Computed values

r²SCAN run on IrY2P (space group Amm2, orthorhombic) finished: plasma frequency = 2.57 eV, rms Fermi velocity = 4.00 ×10⁵ m/s, resistivity times mean free path = 33.3 ×10⁻¹⁶ Ω m², lowest plasma frequency = 1.21 eV, highest plasma frequency = 3.31 eV, resistivity times mean free path along best axis = 24.6 ×10⁻¹⁶ Ω m²
r²SCAN run on Ni5Si (space group Cmmm) finished: log moment slope with log volume = 2.31, hydrostatic bulk modulus = 227 GPa
r2SCAN+U run on UK2Cl6 (space group P-1, triclinic) finished: theoretical band gap = 1.90 eV
r²SCAN run on In5CuSc (space group P4/mmm, tetragonal) finished: mean Bader basin volume (Sc) = 13.3 Å³, mean Bader basin volume (Cu) = 15.8 Å³, mean Bader basin volume (In) = 25.1 Å³